Relaxed structures from a DFT study of Cu on In's site at the In core of the Lomer edge dislocation in InP (F-43m)

They can include metastable forms and reference structures, such as a clean host or a free molecule. Learned potentials proposed many of the starting structures, and made any amorphous part.

The defect in the dipole's cell (CuIn279P280), relaxed in r2SCAN:
560
Lattice="20.6708 -20.9767 -2.0937 20.6722 20.9767 2.0832 0 0 16.707" pbc="T T T"
In 20.707 -18.765 -0.006
P 22.861 -17.259 -0.006
P 18.731 -17.212 -0.005
In 21.263 -12.776 -0.007
In 25.396 -12.805 -0.009
In 17.21 -12.653 -0.004
In 13.13 -12.451 -0.003
P 23.346 -11.262 -0.007
P 27.552 -11.344 -0.007
P 19.282 -11.203 -0.005
P 11.02 -11.1 -0.002
P 15.234 -11.106 -0.001
In 8.936 -6.931 0.008
In 13.086 -6.929 -0.001
In 17.184 -6.835 -0.004
In 21.194 -6.739 -0.006
In 25.353 -6.733 -0.007
In 29.581 -6.647 -0.008
In 33.807 -6.645 -0.009
P 11.012 -5.557 0.014
P 6.944 -5.418 -0.013
P 15.101 -5.438 0.004
P 19.116 -5.225 -0.005
P 23.23 -5.223 -0.006
P 27.411 -5.172 -0.007
P 35.976 -5.171 -0.01
P 31.693 -5.056 -0.008
In 9.591 -1.257 -0.042
In 1.576 -0.765 -0.002
In 5.72 -0.849 -0.009
In 16.304 -0.839 0.003
In 20.466 -0.763 -0.003
In 24.679 -0.733 -0.006
In 38.707 -0.734 -0.01
In 28.964 -0.646 -0.007
In 34.423 -0.646 -0.009
In 12.323 -1.152 0.056
P 20.232 -20.209 2.083
In 23.125 -15.784 2.083
In 19.005 -15.747 2.083
P 25.28 -14.309 2.082
P 21.111 -14.249 2.083
P 17.119 -14.086 2.085
In 19.293 -9.756 2.083
In 23.361 -9.76 2.082
In 27.546 -9.794 2.081
In 11.019 -9.697 2.087
In 15.217 -9.7 2.086
P 8.916 -8.336 2.093
P 13.121 -8.331 2.089
P 17.267 -8.254 2.085
P 25.448 -8.253 2.081
P 21.31 -8.218 2.082
P 29.619 -8.201 2.081
In 11.011 -4.127 2.087
In 7.059 -4.02 2.088
In 14.972 -4.011 2.09
In 18.89 -3.762 2.084
In 23.01 -3.737 2.083
In 27.259 -3.66 2.081
In 36.128 -3.659 2.079
In 31.694 -3.506 2.08
P 9.065 -2.576 2.082
P 12.962 -2.576 2.081
P 5.254 -2.279 2.085
P 16.78 -2.275 2.086
P 20.874 -2.219 2.083
P 25.041 -2.205 2.082
P 38.343 -2.205 2.078
P 29.361 -2.114 2.081
P 34.024 -2.114 2.079
In 8.496 2.001 2.082
In 13.527 2.024 2.091
In 4.213 2.181 2.087
In 17.825 2.187 2.086
In 22.006 2.215 2.083
In 37.286 2.25 2.078
In 26.1 2.251 2.082
In 29.916 2.759 2.081
In 33.469 2.758 2.08
P 11.019 3.216 2.086
P 6.459 3.614 2.087
P 15.58 3.617 2.085
P 19.85 3.719 2.083
P 23.982 3.766 2.082
P 27.807 4.07 2.081
P 35.577 4.069 2.079
P 31.692 4.472 2.08
In 8.943 8.014 2.086
In 13.102 8.02 2.087
In 17.317 8.176 2.081
In 21.454 8.206 2.082
In 25.504 8.328 2.081
In 29.581 8.527 2.081
P 11.021 9.614 2.086
P 15.163 9.637 2.085
P 19.368 9.715 2.082
P 23.433 9.778 2.079
P 27.48 9.874 2.082
In 17.367 14.248 2.083
In 21.524 14.242 2.081
In 25.539 14.158 2.074
P 19.487 15.757 2.082
P 23.598 15.756 2.077
In 20.707 -18.765 4.172
P 22.861 -17.258 4.171
P 18.731 -17.212 4.172
In 21.263 -12.775 4.173
In 25.396 -12.805 4.173
In 17.21 -12.653 4.173
In 13.131 -12.453 4.174
P 23.346 -11.261 4.171
P 27.552 -11.343 4.17
P 19.282 -11.203 4.173
P 11.021 -11.102 4.174
P 15.233 -11.106 4.173
In 8.945 -6.92 4.175
In 13.085 -6.919 4.173
In 17.182 -6.83 4.173
In 21.196 -6.74 4.171
In 25.353 -6.734 4.17
In 29.581 -6.647 4.169
In 33.805 -6.646 4.168
P 11.016 -5.537 4.175
P 6.929 -5.437 4.175
P 15.102 -5.433 4.174
P 19.119 -5.226 4.172
P 23.231 -5.223 4.171
P 27.411 -5.172 4.17
P 35.973 -5.172 4.168
P 31.692 -5.056 4.169
In 9.642 -1.225 4.175
In 12.381 -1.228 4.173
In 5.72 -0.85 4.175
In 1.571 -0.767 4.176
In 16.307 -0.838 4.172
In 20.469 -0.764 4.172
In 24.681 -0.734 4.171
In 38.705 -0.734 4.167
In 28.965 -0.646 4.169
In 34.421 -0.646 4.168
P 7.93 0.618 4.176
P 14.096 0.62 4.173
P 3.753 0.738 4.176
P 18.283 0.739 4.172
P 22.478 0.768 4.171
P 26.696 0.829 4.17
P 36.689 0.828 4.167
P 30.575 1.377 4.169
P 32.809 1.376 4.168
In 11.02 4.81 4.174
In 6.653 5.104 4.176
In 15.387 5.113 4.173
In 19.589 5.196 4.172
In 23.709 5.232 4.171
In 27.694 5.506 4.169
In 35.691 5.503 4.168
In 31.692 5.825 4.169
P 8.919 6.449 4.175
P 13.122 6.452 4.174
P 17.433 6.669 4.172
P 21.603 6.729 4.171
P 25.594 6.893 4.169
P 29.586 7.134 4.17
P 33.799 7.132 4.168
In 11.022 11.176 4.174
In 15.171 11.188 4.173
In 19.354 11.219 4.171
In 23.423 11.227 4.168
In 27.489 11.277 4.172
P 17.268 12.727 4.172
P 25.446 12.73 4.163
P 13.095 12.776 4.173
P 21.403 12.76 4.169
In 19.706 17.241 4.172
In 23.821 17.212 4.17
P 21.838 18.758 4.17
P 20.234 -20.21 6.261
In 23.129 -15.788 6.263
In 19.007 -15.748 6.261
P 21.114 -14.252 6.261
P 25.285 -14.314 6.261
P 17.12 -14.087 6.261
In 19.293 -9.755 6.261
In 23.361 -9.759 6.259
In 27.547 -9.795 6.259
In 11.019 -9.697 6.262
In 15.217 -9.7 6.259
P 8.916 -8.336 6.256
P 13.121 -8.331 6.258
P 17.267 -8.254 6.26
P 25.448 -8.253 6.259
P 21.31 -8.218 6.26
P 29.619 -8.201 6.258
In 11.011 -4.128 6.263
In 7.06 -4.019 6.262
In 14.972 -4.009 6.259
In 18.891 -3.762 6.259
In 23.01 -3.737 6.259
In 27.259 -3.66 6.258
In 36.128 -3.659 6.256
In 31.694 -3.506 6.257
P 9.066 -2.576 6.268
P 12.961 -2.575 6.264
P 5.253 -2.279 6.265
P 16.781 -2.275 6.259
P 20.874 -2.219 6.26
P 25.041 -2.205 6.259
P 38.343 -2.205 6.256
P 29.361 -2.114 6.258
P 34.024 -2.114 6.257
In 8.497 2.001 6.269
In 13.529 2.024 6.255
In 4.213 2.181 6.266
In 17.825 2.187 6.258
In 22.006 2.215 6.259
In 37.286 2.25 6.256
In 26.099 2.251 6.259
In 29.915 2.759 6.258
In 33.469 2.758 6.257
P 11.02 3.216 6.263
P 6.459 3.614 6.264
P 15.58 3.617 6.261
P 19.85 3.719 6.261
P 23.982 3.766 6.26
P 27.807 4.07 6.258
P 35.577 4.069 6.257
P 31.692 4.471 6.257
In 8.943 8.015 6.263
In 13.102 8.021 6.26
In 17.317 8.176 6.263
In 21.454 8.208 6.26
In 25.501 8.326 6.259
In 29.581 8.527 6.258
P 11.021 9.614 6.262
P 15.163 9.637 6.261
P 19.367 9.717 6.262
P 23.433 9.781 6.259
P 27.477 9.871 6.258
In 25.524 14.142 6.259
In 17.362 14.246 6.261
In 21.516 14.237 6.259
P 23.589 15.749 6.259
P 19.481 15.755 6.26
In 20.712 -18.766 8.35
P 18.735 -17.215 8.349
In 21.263 -12.775 8.348
In 25.396 -12.805 8.348
In 17.21 -12.653 8.348
P 23.346 -11.261 8.348
P 27.553 -11.345 8.347
P 19.282 -11.203 8.349
P 15.234 -11.106 8.346
In 8.935 -6.931 8.341
In 13.087 -6.93 8.348
In 17.185 -6.835 8.349
In 21.195 -6.739 8.349
In 25.353 -6.733 8.347
In 29.581 -6.647 8.346
In 33.807 -6.645 8.345
P 11.012 -5.559 8.334
P 15.101 -5.438 8.343
P 19.117 -5.225 8.349
P 23.23 -5.222 8.348
P 27.411 -5.172 8.347
P 35.976 -5.171 8.345
P 31.693 -5.056 8.346
In 12.323 -1.149 8.287
In 16.304 -0.841 8.342
In 20.466 -0.763 8.346
In 24.679 -0.733 8.347
In 38.707 -0.734 8.344
In 28.964 -0.646 8.346
In 34.422 -0.646 8.345
P 14.1 0.629 8.347
P 18.278 0.738 8.348
P 22.476 0.769 8.348
P 26.694 0.828 8.348
P 36.69 0.828 8.344
P 30.575 1.377 8.346
P 32.808 1.376 8.345
In 11.024 4.819 8.346
In 19.588 5.196 8.348
In 23.708 5.232 8.348
In 27.693 5.506 8.346
In 35.692 5.503 8.345
In 31.692 5.825 8.346
P 13.125 6.456 8.348
P 21.602 6.729 8.349
P 25.593 6.892 8.348
P 29.586 7.133 8.346
P 33.799 7.132 8.346
In 27.489 11.277 8.345
In 19.705 17.241 8.349
In 23.82 17.211 8.348
P 21.838 18.758 8.349
P 22.869 -17.265 8.35
In 13.13 -12.451 8.35
P 11.02 -11.1 8.35
P 6.944 -5.417 8.363
In 9.592 -1.255 8.391
In 1.575 -0.765 8.355
In 5.718 -0.849 8.36
P 7.921 0.623 8.358
P 3.753 0.741 8.355
In 6.658 5.094 8.361
In 15.381 5.104 8.354
P 8.919 6.45 8.35
P 17.428 6.663 8.352
In 11.022 11.176 8.351
In 15.17 11.188 8.35
In 19.355 11.221 8.35
In 23.423 11.228 8.351
P 17.267 12.727 8.35
P 25.446 12.73 8.355
P 13.095 12.777 8.351
P 21.404 12.761 8.351
P 12.91 -2.641 10.325
P 20.26 -20.217 10.437
In 23.128 -15.787 10.436
In 19.006 -15.747 10.437
P 21.113 -14.252 10.436
P 25.283 -14.312 10.435
P 17.12 -14.086 10.437
In 19.294 -9.756 10.438
In 23.361 -9.76 10.436
In 27.547 -9.795 10.435
In 11.015 -9.696 10.439
In 15.221 -9.706 10.435
P 8.917 -8.329 10.437
P 13.124 -8.339 10.432
P 17.267 -8.255 10.438
P 25.448 -8.253 10.435
P 21.31 -8.218 10.437
P 29.62 -8.201 10.435
In 10.943 -4.191 10.442
In 7.137 -3.967 10.436
In 14.984 -4.032 10.433
In 18.884 -3.763 10.437
In 23.005 -3.737 10.436
In 27.257 -3.659 10.435
In 36.135 -3.657 10.434
In 31.696 -3.506 10.434
P 16.765 -2.272 10.438
P 20.865 -2.217 10.436
P 25.036 -2.205 10.436
P 38.353 -2.205 10.433
P 29.36 -2.114 10.435
P 34.028 -2.114 10.434
In 13.481 2.031 10.414
In 4.227 2.179 10.448
In 17.813 2.191 10.428
In 22.002 2.215 10.435
In 37.289 2.249 10.433
In 26.098 2.251 10.435
In 29.915 2.759 10.435
In 33.469 2.758 10.434
P 11.019 3.231 10.43
P 6.475 3.599 10.446
P 15.558 3.601 10.446
P 19.843 3.717 10.437
P 23.979 3.765 10.437
P 27.807 4.069 10.435
P 35.578 4.067 10.434
P 31.693 4.471 10.434
In 8.944 8.012 10.441
In 13.101 8.022 10.437
In 17.318 8.177 10.438
In 21.454 8.207 10.438
In 25.504 8.328 10.436
In 29.581 8.527 10.434
P 11.021 9.614 10.439
P 15.163 9.638 10.438
P 19.368 9.717 10.439
P 23.433 9.778 10.439
P 27.48 9.874 10.435
In 17.367 14.248 10.439
In 21.524 14.243 10.439
In 25.539 14.159 10.444
P 19.487 15.757 10.439
P 23.598 15.757 10.442
P 9.142 -2.509 10.547
P 5.29 -2.265 10.459
In 8.504 1.96 10.484
In 20.712 -18.766 12.524
P 22.869 -17.265 12.522
P 18.735 -17.214 12.524
In 21.263 -12.776 12.525
In 25.397 -12.805 12.523
In 17.21 -12.653 12.526
In 13.13 -12.451 12.527
P 23.346 -11.262 12.524
P 27.553 -11.345 12.523
P 19.282 -11.204 12.526
P 11.02 -11.1 12.527
P 15.233 -11.105 12.526
In 8.926 -6.926 12.529
In 13.098 -6.95 12.527
In 17.185 -6.833 12.526
In 21.195 -6.74 12.525
In 25.353 -6.733 12.524
In 29.581 -6.647 12.523
In 33.809 -6.645 12.522
P 11.026 -5.581 12.527
P 6.95 -5.397 12.528
P 15.098 -5.437 12.527
P 19.117 -5.224 12.525
P 23.229 -5.222 12.524
P 27.411 -5.172 12.523
P 35.978 -5.171 12.522
P 31.694 -5.056 12.522
Cu 9.1 -1.525 12.527
In 12.715 -1.543 12.525
In 1.617 -0.761 12.53
In 5.868 -0.808 12.529
In 16.306 -0.833 12.526
In 20.457 -0.767 12.525
In 24.673 -0.733 12.524
In 38.722 -0.733 12.521
In 28.962 -0.645 12.523
In 34.427 -0.645 12.522
P 8.194 0.485 12.529
P 13.989 0.612 12.526
P 3.824 0.716 12.53
P 18.263 0.751 12.525
P 22.465 0.768 12.525
P 26.69 0.828 12.524
P 36.7 0.825 12.521
P 30.576 1.376 12.523
P 32.81 1.375 12.522
In 11.029 4.814 12.527
In 6.655 5.096 12.529
In 15.38 5.11 12.526
In 19.586 5.195 12.525
In 23.708 5.233 12.525
In 27.694 5.506 12.523
In 35.692 5.504 12.521
In 31.693 5.826 12.522
P 8.921 6.446 12.528
P 13.124 6.459 12.527
P 17.429 6.665 12.526
P 21.601 6.727 12.525
P 25.594 6.893 12.524
P 29.587 7.134 12.523
P 33.799 7.133 12.522
In 11.023 11.176 12.528
In 15.171 11.188 12.527
In 19.357 11.222 12.527
In 23.426 11.231 12.526
In 27.493 11.279 12.523
P 17.269 12.727 12.527
P 25.45 12.732 12.53
P 13.095 12.777 12.527
P 21.406 12.762 12.527
In 19.721 17.246 12.527
In 23.856 17.227 12.528
P 21.859 18.759 12.528
P 9.14 -2.51 14.508
P 20.235 -20.21 14.613
In 23.129 -15.788 14.61
In 19.007 -15.748 14.613
P 21.114 -14.253 14.612
P 25.285 -14.314 14.61
P 17.12 -14.086 14.614
In 19.294 -9.756 14.613
In 23.361 -9.759 14.612
In 27.547 -9.795 14.611
In 11.015 -9.697 14.616
In 15.221 -9.706 14.617
P 8.917 -8.329 14.62
P 13.124 -8.339 14.622
P 17.267 -8.254 14.614
P 25.448 -8.253 14.612
P 21.31 -8.218 14.613
P 29.62 -8.201 14.611
In 10.942 -4.19 14.613
In 7.136 -3.969 14.621
In 14.984 -4.033 14.62
In 18.883 -3.763 14.614
In 23.005 -3.737 14.613
In 27.256 -3.659 14.611
In 36.135 -3.657 14.609
In 31.695 -3.506 14.61
P 5.29 -2.266 14.599
P 16.765 -2.272 14.614
P 20.865 -2.218 14.614
P 25.036 -2.205 14.612
P 38.353 -2.205 14.608
P 29.36 -2.114 14.611
P 34.028 -2.114 14.61
In 8.504 1.96 14.574
In 13.48 2.031 14.639
In 4.226 2.179 14.611
In 17.813 2.191 14.622
In 22.002 2.215 14.614
In 37.289 2.25 14.608
In 26.098 2.251 14.613
In 29.916 2.759 14.611
In 33.469 2.758 14.61
P 11.018 3.232 14.625
P 6.474 3.599 14.612
P 15.558 3.601 14.607
P 19.843 3.717 14.613
P 23.979 3.765 14.613
P 27.807 4.07 14.611
P 35.578 4.068 14.61
P 31.693 4.471 14.611
In 8.944 8.012 14.615
In 13.101 8.021 14.617
In 17.318 8.177 14.614
In 21.454 8.206 14.613
In 25.505 8.329 14.612
In 29.581 8.527 14.611
P 11.021 9.614 14.616
P 15.163 9.637 14.615
P 19.368 9.716 14.614
P 23.433 9.777 14.612
P 27.481 9.875 14.612
In 17.369 14.249 14.615
In 21.53 14.245 14.614
In 25.553 14.17 14.612
P 19.49 15.758 14.614
P 23.604 15.758 14.613
P 12.911 -2.641 14.725
P 7.922 0.623 16.7
P 14.098 0.628 16.706
P 3.753 0.74 16.705
P 18.278 0.739 16.703
P 22.476 0.768 16.701
P 26.694 0.828 16.701
P 36.69 0.828 16.697
P 30.575 1.377 16.699
P 32.809 1.376 16.699
In 11.023 4.819 16.709
In 6.658 5.094 16.697
In 15.38 5.103 16.698
In 19.587 5.195 16.702
In 23.709 5.232 16.701
In 27.694 5.506 16.699
In 35.692 5.504 16.698
In 31.693 5.826 16.699
P 8.919 6.45 16.706
P 13.125 6.456 16.706
P 17.428 6.663 16.699
P 21.601 6.727 16.701
P 25.594 6.893 16.7
P 29.587 7.134 16.7
P 33.799 7.133 16.698
In 11.023 11.176 16.705
In 15.171 11.188 16.703
In 19.357 11.222 16.702
In 23.426 11.23 16.698
In 27.493 11.28 16.701
P 17.269 12.727 16.703
P 25.45 12.732 16.694
P 13.096 12.777 16.704
P 21.406 12.762 16.7
In 19.721 17.246 16.701
In 23.857 17.227 16.698
P 21.859 18.759 16.698
